Calculated properties

| formula | space group | case | method | remark | result |
|---|---|---|---|---|---|
| La₂Ti₂O₃Se₂ | I4/mmm, #139 | - | r2SCAN meta-GGA | - | maximum local magnetic moment 0.85 Bohr magnetons; magnetic polarization J 0.00 T; spin polarization ratio at the Fermi energy (absolute value) 0.0 %; FM stabilisation energy against the most favourable competing order -100.6 meV per magnetic atom |
| Cs2TcI6 | Fm-3m | - | r2SCAN meta-GGA | - | total magnetic moment per atom 0.00 μB per atom |
| LuOsIrB₂ | C2/c, #15 | - | r2SCAN meta-GGA | - | modulus of elasticity in shear 47 GPa; elastic modulus (E) 132 GPa |
| CsSmZnTe₃ | Cmcm, #63 | - | HSE06 hybrid DFT | 4f levels left out | calculated minimum vertical gap between the valence and conduction bands 2.08 eV |
| ScRhSi | P6̄2m, #189 | - | r2SCAN meta-GGA | - | total magnetic moment per atom 0.00 μB per atom |
| Ba₂AsCl | Fd3̄m, #227 | - | r2SCAN+rVV10 | - | volumetric mass density 4.43 g/cc; formation energy with respect to competing phases -14 meV per atom; E_coh per atom 4.24 eV atom⁻¹ |
| NaSrNi2O6 | P-6m2 | - | r2SCAN meta-GGA | the magnetic order is undecided | total magnetic moment per atom 0.10 μB per atom |
| NaBaSb | P6₃/mmc, #194 | element: Ba | PBEsol, harmonic | - | PBEsol frequency of the lowest zone-center optical mode (imaginary given as negative) -24 cm⁻¹; PBEsol maximum zone-center phonon frequency without the nonanalytic term 206 cm⁻¹; lowest phonon frequency at cell-doubling q-points (PBEsol, negative if imaginary) -46 cm⁻¹; GGA-PBEsol frequency of the leading phonon instability (negative, 0 if absent) -46 cm⁻¹; ω_max (PBEsol phonons) 210 cm⁻¹ |